Simulation summary

Formula	Space group	Method	Result
Ca3Ag4	R-3, No. 148	r2SCAN meta-GGA	mean Bader effective charge Q_B of Ca 1.37 e; mean Bader effective charge Q_B of Ag -1.03 e
Ti4Co4Ge7	I4/mmm, No. 139	r2SCAN meta-GGA	mean Bader effective charge Q_B of Ti 1.31 e; mean Bader effective charge Q_B of Co -0.31 e; mean Bader effective charge Q_B of Ge -0.57 e
La5AgSi3	P-62m	r2SCAN meta-GGA	mean Bader effective charge Q_B of La 1.25 e; mean Bader effective charge Q_B of Ag -0.77 e; mean Bader effective charge Q_B of Si -1.82 e
CaSc2Au4Al	R-3m, No. 166	r2SCAN meta-GGA	mean Bader effective charge Q_B of Ca 1.40 e; mean Bader effective charge Q_B of Sc 1.63 e; mean Bader effective charge Q_B of Au -1.54 e; mean Bader effective charge Q_B of Al 1.49 e
HfNb2Mo	P4/mmm, No. 123	r2SCAN meta-GGA	mean Bader effective charge Q_B of Hf 0.64 e; mean Bader effective charge Q_B of Nb 0.00 e; mean Bader effective charge Q_B of Mo -0.64 e
Fe4Pt5Al	P4/mmm, No. 123	r2SCAN meta-GGA	mean Bader effective charge Q_B of Fe 0.78 e; mean Bader effective charge Q_B of Pt -1.07 e; mean Bader effective charge Q_B of Al 2.22 e
Zn2Ga	Fd-3m, No. 227	r2SCAN meta-GGA	mean Bader effective charge Q_B of Zn 0.00 e; mean Bader effective charge Q_B of Ga -0.01 e
K3Tl3RuO8	C2/m, No. 12	r2SCAN meta-GGA	mean Bader effective charge Q_B of K 0.84 e; mean Bader effective charge Q_B of Tl 1.44 e; mean Bader effective charge Q_B of Ru 1.95 e; mean Bader effective charge Q_B of O -1.10 e
MgInSn2Se5	Cmc21	r2SCAN+rVV10	mean Bader effective charge Q_B of Mg 1.67 e; mean Bader effective charge Q_B of In 1.08 e; mean Bader effective charge Q_B of Sn 1.01 e; mean Bader effective charge Q_B of Se -0.95 e
HoCo2Si2	I4/mmm, No. 139	r2SCAN meta-GGA	mean Bader effective charge Q_B of Ho 1.63 e; mean Bader effective charge Q_B of Co -0.65 e; mean Bader effective charge Q_B of Si -0.16 e
CsTlSb	P-1, No. 2	r2SCAN+rVV10	mean Bader effective charge Q_B of Cs 0.71 e; mean Bader effective charge Q_B of Tl 0.01 e; mean Bader effective charge Q_B of Sb -0.71 e
Hf4C2SbP	P-6m2, No. 187	r2SCAN meta-GGA	mean Bader effective charge Q_B of Hf 1.79 e; mean Bader effective charge Q_B of C -2.23 e; mean Bader effective charge Q_B of Sb -1.09 e; mean Bader effective charge Q_B of P -1.62 e
Y3Al	Immm, No. 71	r2SCAN meta-GGA	mean Bader effective charge Q_B of Al -2.18 e
TbNi4P2	P42/mnm	r2SCAN meta-GGA	mean Bader effective charge Q_B of Tb 1.61 e; mean Bader effective charge Q_B of Ni 0.00 e; mean Bader effective charge Q_B of P -0.81 e
Y2Ni4RhGe3	P-4m2, No. 115	r2SCAN meta-GGA	mean Bader effective charge Q_B of Y 1.76 e; mean Bader effective charge Q_B of Ni -0.43 e; mean Bader effective charge Q_B of Rh -0.66 e; mean Bader effective charge Q_B of Ge -0.38 e
RaMg2(AsO4)2	R-3	r2SCAN meta-GGA	mean Bader effective charge Q_B of Ra 1.73 e; mean Bader effective charge Q_B of Mg 1.77 e; mean Bader effective charge Q_B of As 2.81 e; mean Bader effective charge Q_B of O -1.36 e
Mg2Rh5ZnB2	P4/mbm, No. 127	r2SCAN meta-GGA	mean Bader effective charge Q_B of Mg 1.63 e; mean Bader effective charge Q_B of Rh -0.71 e; mean Bader effective charge Q_B of Zn 0.29 e; mean Bader effective charge Q_B of B 0.01 e
CaRuAs2	P4/nmm, No. 129	r2SCAN meta-GGA	mean Bader effective charge Q_B of Ca 1.43 e; mean Bader effective charge Q_B of Ru -0.23 e; mean Bader effective charge Q_B of As -0.60 e
C12H8Br2S	Pc, No. 7	r2SCAN+rVV10	mean Bader effective charge Q_B of C -0.06 e; mean Bader effective charge Q_B of H 0.05 e; mean Bader effective charge Q_B of S 0.36 e; mean Bader effective charge Q_B of Br -0.02 e
Ir2Pt	P-3m1, No. 164	r2SCAN meta-GGA	mean Bader effective charge Q_B of Ir 0.05 e; mean Bader effective charge Q_B of Pt -0.10 e
RbH2I3O9	P1, No. 1	r2SCAN meta-GGA	mean Bader effective charge Q_B of Rb 0.90 e; mean Bader effective charge Q_B of H 0.65 e; mean Bader effective charge Q_B of I 2.70 e; mean Bader effective charge Q_B of O -1.14 e
Mg3Pd2Ga7	R-3m, No. 166	r2SCAN meta-GGA	mean Bader effective charge Q_B of Mg 1.57 e; mean Bader effective charge Q_B of Pd -0.91 e; mean Bader effective charge Q_B of Ga -0.41 e
Ba3Rh2Ga4	C2/m, No. 12	r2SCAN meta-GGA	mean Bader effective charge Q_B of Ba 1.15 e; mean Bader effective charge Q_B of Rh -1.00 e; mean Bader effective charge Q_B of Ga -0.36 e
RaB2C2	I4/mcm, No. 140	r2SCAN meta-GGA	mean Bader effective charge Q_B of Ra 1.42 e; mean Bader effective charge Q_B of B 1.80 e; mean Bader effective charge Q_B of C -2.51 e
BSeF	C2/m, No. 12	r2SCAN+rVV10	mean Bader effective charge Q_B of B 1.42 e; mean Bader effective charge Q_B of Se -0.54 e; mean Bader effective charge Q_B of F -0.87 e
ZnV2O4	Cm	r2SCAN+U	mean Bader effective charge Q_B of Zn 1.34 e; mean Bader effective charge Q_B of V 1.94 e; mean Bader effective charge Q_B of O -1.30 e
CoRh2Ir	Pmmm, No. 47	r2SCAN meta-GGA	mean Bader effective charge Q_B of Co 0.43 e; mean Bader effective charge Q_B of Rh -0.11 e; mean Bader effective charge Q_B of Ir -0.21 e
NaBi2SbO6	R3, No. 146	r2SCAN meta-GGA	mean Bader effective charge Q_B of Na 0.88 e; mean Bader effective charge Q_B of Bi 1.94 e; mean Bader effective charge Q_B of Sb 2.99 e; mean Bader effective charge Q_B of O -1.29 e
CaPdAs	P-6m2, No. 187	r2SCAN meta-GGA	mean Bader effective charge Q_B of Ca 1.46 e; mean Bader effective charge Q_B of Pd -0.66 e; mean Bader effective charge Q_B of As -0.80 e
SrNi2Sn2	Fddd	r2SCAN meta-GGA	mean Bader effective charge Q_B of Sr 1.40 e; mean Bader effective charge Q_B of Ni -0.51 e; mean Bader effective charge Q_B of Sn -0.19 e
rhombohedral Bi2Te3	R-3m	r2SCAN+rVV10	mean Bader effective charge Q_B of Bi 0.78 e; mean Bader effective charge Q_B of Te -0.52 e
Pd5Au2In	I4/mmm, No. 139	r2SCAN meta-GGA	mean Bader effective charge Q_B of Pd -0.14 e; mean Bader effective charge Q_B of Au -0.10 e; mean Bader effective charge Q_B of In 0.87 e